Ag2ScAlO4 (P2/m), superlattice with a 1 + 1 repeat / r2SCAN / harmonic mean of the directional hole effective masses 0.919 m_0